Computed values

- amorphous InGaZnO4 (a-InGaZnO4), In atom (bonded to 6 O; 3.84 Å from the defect) at an O vacancy holding one H (charge +1; as H on metal; the missing O was bonded to 1 In and 3 Ga; nearest metals Ga at 2.0 Å, Ga at 2.3 Å, Ga at 2.4 Å, In at 2.5 Å and Ga at 3.7 Å): DFT-r2SCAN (remark: such values missed their lab check, which had only other elements; a learned potential made the glass) ¹¹⁵In quadrupolar coupling constant C_Q -188 MHz, quadrupolar asymmetry parameter η_Q 0.44
- amorphous multicomponent oxide with In, Ga and Zn cations in a mole ratio of 3:1:2, O atom (bonded to 3 In and 1 Zn; 3.43 Å from the defect) at an O vacancy (charge 0; the missing O was bonded to 3 In and 1 Zn; nearest metals Zn at 1.5 Å, In at 2.0 Å, In at 2.4 Å, In at 2.7 Å and In at 3.4 Å): HSE06 on r2SCAN geometries (remark: such values missed their lab check; a learned potential made the glass; includes a lasting rearrangement of the glass) ¹⁷O NMR quadrupolar coupling parameter C_Q -1.52 MHz
- amorphous Ga2O3 (a-Ga2O3), Ga atom (bonded to 6 O; to 5 O without the defect; 3.56 Å from the defect) at interstitial H (charge -1; as a hydroxyl; nearest metals Ga at 2.4 Å, Ga at 2.4 Å, Ga at 2.8 Å, Ga at 3.2 Å and Ga at 3.4 Å): DFT-r2SCAN (remark: not checked against measurements; a learned potential made the glass; metals trap two of the electrons, and in HSE06 such forms are almost never as stable as charge +1; includes a lasting rearrangement of the glass; without the cell's charged background, about 0.2 eV higher per unit of positive charge; with the core hole its sign may differ) initial-state Ga 1s binding energy relative to the average for gallium in the defect-free film -0.22 eV, initial-state chemical shift of the Ga 1s XPS binding energy from the same atom's defect-free value -0.52 eV
- wurtzite AlN alloyed with Zn and V at 33.3% and 16.7% of the cation sites, respectively, cell relaxed to zero stress, single Al24Zn16V8N48 SQS, lowest-energy polarization inversion path found with no imposed uniformity, 48 f.u.: DFT-PBEsol (remark: not checked against measurements) activation barrier for ferroelectric switching 45.8 meV per formula unit